Computed values

Crystal	Symmetry	Functional	Remark	Energy relative to the composition-weighted average of NbAlF5 and TaAlF5 in their Immm forms [meV/atom]
TaNbAl2F10	C2/m, monoclinic	r2SCAN meta-GGA	doubtful: the cell and its end members may not have kept one structure	15.37